Compound & Space group & System & Method & Remark & Result \\
\hline
In3GaSe3S & P3m1 & Si substituting for Ga, 1 in 4 & PBE+D3(BJ) & doubtful: the moment doesn't fit the electron count, so bands are partly filled on this k-mesh & total spin moment per cell 0.778 μ_B; max. atomic spin moment ms 0.064 μ_B \\
PbF₂ & Fm-3m, no. 225 & Sb_Pb, 1 in 8 & PBE & - & total spin moment per cell 1 μ_B; max. atomic spin moment ms 0.971 μ_B \\
rutile TiO2 & P42/mnm & In substituting for Ti, 25% In & MS2 & - & total spin moment per cell 1 μ_B; max. atomic spin moment ms 0.247 μ_B \\
Mg3ZnO4 & P4/mmm & P substituting for O (site 3 of 3), under +1.6% of biaxial strain in the (001) plane, 1 in 16 & RPBE & doubtful: the moment doesn't fit the electron count, so bands are partly filled on this k-mesh & total spin moment per cell 0.848 μ_B; max. atomic spin moment ms 0.192 μ_B \\
KTaO3 & Pm-3m & N substituting for O, 4.17% N & r²SCAN & - & total spin moment per cell 1 μ_B; max. atomic spin moment ms 0.599 μ_B \\
AlF₃ & Pm-3m, no. 221 & Fᵢ (q = 0), 32-atom cell & r²SCAN & - & total spin moment per cell 1 μ_B; max. atomic spin moment ms 0.614 μ_B \\
Zn₂SiO₄ phase II & - & v_Si (q = 0), 28-atom cell & r²SCAN & - & total spin moment per cell 4 μ_B \\
wurtzite BN & - & v_N (q = 0), 36-atom cell & r2SCAN+rVV10 & - & total spin moment per cell 1 μ_B; max. atomic spin moment ms 0.203 μ_B \\
hexagonal La₂O₃ & - & N_O (6-fold site), under +1.5% of biaxial strain in the (0001) plane, 1 in 18 & PBE & - & total spin moment per cell 1 μ_B; max. atomic spin moment ms 0.756 μ_B \\
SnSi5C6 & P3m1 & B substituting for C (site 1 of 6), 1 in 18 & PBEsol & doubtful & total spin moment per cell 0.044 μ_B; max. atomic spin moment ms 0.006 μ_B \\
ordered InP₀.₇₅As₀.₂₅ & R3m, no. 160 & Si_As, 1 in 4 & LDA & doubtful: the moment doesn't fit the electron count, so bands are partly filled on this k-mesh & total spin moment per cell 0.555 μ_B; max. atomic spin moment ms 0.138 μ_B \\
1T-HfSe₂ & - & Nb_Hf, 1 in 9 & LDA & doubtful & total spin moment per cell 0.332 μ_B; max. atomic spin moment ms 0.133 μ_B \\
Ce2ZrS6 & P-3m1 & neutral Zr vacancy, 36-atom cell & PBEsol & - & total spin moment per cell 2 μ_B; max. atomic spin moment ms 0.328 μ_B \\
SnHfSSe₃ & P3m1, no. 156 & v_Hf (q = 0), 24-atom cell & PBE & doubtful: the moment doesn't fit the electron count, so bands are partly filled on this k-mesh & total spin moment per cell 0.556 μ_B; max. atomic spin moment ms 0.142 μ_B \\
NbMnLiO₄ & P4₃22, no. 95 & F_O (site 1 of 2), 1 in 16 & PBE & - & total spin moment per cell 19 μ_B; max. atomic spin moment ms 4.355 μ_B \\
GeSiO4 & C2 & neutral Si vacancy, 36-atom cell & PBEsol & - & total spin moment per cell 2 μ_B; max. atomic spin moment ms 0.587 μ_B \\
ordered SnS₁.₇₅Se₀.₂₅ & Pm, no. 6 & Bi_Sn (site 4 of 4), 1 in 8 & r2SCAN+D3(BJ) & doubtful: the moment doesn't fit the electron count, so bands are partly filled on this k-mesh & total spin moment per cell 0.556 μ_B; max. atomic spin moment ms 0.067 μ_B \\
Al₂GaIn₃Sb₆ & P-4m2, no. 115 & v_Al (q = 0), 24-atom cell & HSE06 & doubtful: the moment doesn't fit the electron count, so bands are partly filled on this k-mesh & total spin moment per cell 0.739 μ_B; max. atomic spin moment ms 0.077 μ_B \\
fluorite-type SrCl₂ & Fm-3m, no. 225 & v_Sr (q = 0), 24-atom cell & PBEsol & doubtful: the moment doesn't fit the electron count, so bands are partly filled on this k-mesh & total spin moment per cell 1.344 μ_B; max. atomic spin moment ms 0.112 μ_B \\
PtRu₁₁ & Pmm2, no. 25 & Fe_Ru (site 1 of 7), 4.55% Fe & PBEsol & doubtful & total spin moment per cell 1.705 μ_B \\
ordered Sc₀.₂₅Al₀.₇₅N & Pmm2, no. 25 & Sn_Al (site 2 of 2), 1 in 12 & r²SCAN & doubtful & total spin moment per cell 0.111 μ_B; max. atomic spin moment ms 0.009 μ_B \\
ordered Mg₀.₅Zn₀.₅O & P3m1, no. 156 & N_O (next to 1 Mg and 3 Zn), 8.33% N & PBEsol & doubtful: the moment doesn't fit the electron count, so bands are partly filled on this k-mesh & total spin moment per cell 0.757 μ_B; max. atomic spin moment ms 0.309 μ_B \\
EuO & Fm-3m & neutral Eu vacancy, 32-atom cell & r²SCAN & - & total spin moment per cell 103 μ_B; max. atomic spin moment ms 6.575 μ_B \\
SnHfS₂Se₂ & P3m1, no. 156 & v_S (q = 0) (next to 3 Hf), 24-atom cell & PBE+D3(BJ) & doubtful: the moment doesn't fit the electron count, so bands are partly filled on this k-mesh & total spin moment per cell 1.137 μ_B; max. atomic spin moment ms 0.154 μ_B \\